| Formula | Space group | Case | Functional | Remark | Result |
|---|---|---|---|---|---|
| Ni7Ti | P-6m2 | - | r²SCAN | - | density of electronic states g(E) within roughly 0.4 eV on either side of the Fermi level 1.107 states/eV per atom; spin polarisation near the Fermi level -54.86 %; largest local spin magnetic moment μ_spin 0.676 Bohr magnetons |
| MoCu3Te4 | P-43m | - | SG4 | - | density of electronic states g(E) within roughly 0.4 eV on either side of the Fermi level 0.636 states/eV per atom |
| GaB4P4Sb | Imm2 | neutral vacancy on the B sublattice (V(B)) (site 3 of 4), supercell of 50 atoms | r²SCAN | - | density of electronic states g(E) within roughly 0.4 eV on either side of the Fermi level 0.130 states/eV per atom |
| AlMn2Cr | P4/mmm | Ga at the Al position (Ga(Al)), x_Ga = 25% | r²SCAN+rVV10 | doubtful | density of electronic states g(E) within roughly 0.4 eV on either side of the Fermi level 0.655 states/eV per atom; spin polarisation near the Fermi level -35.52 %; net spin magnetization integrated over the cell 16.55 Bohr magnetons; largest local spin magnetic moment μ_spin 3.676 Bohr magnetons |
| Ga4CoRuSc3 | P-6 | - | r²SCAN+rVV10 | - | density of electronic states g(E) within roughly 0.4 eV on either side of the Fermi level 0.527 states/eV per atom |
| Ga3RuMg2 | R-3m | - | SCAN+rVV10 | - | density of electronic states g(E) within roughly 0.4 eV on either side of the Fermi level 0.363 states/eV per atom |
| SnAg2Au9 | P4/mmm | neutral Ag antisite on the Au site (Ag(Au)) (site 3 of 4), supercell of 24 atoms | PBEsol | - | density of electronic states g(E) within roughly 0.4 eV on either side of the Fermi level 0.338 states/eV per atom |
| Ga2V5C3 | R-3m | neutral vanadium antisite on the Ga site, supercell of 40 atoms | PBEsol | - | density of electronic states g(E) within roughly 0.4 eV on either side of the Fermi level 0.575 states/eV per atom |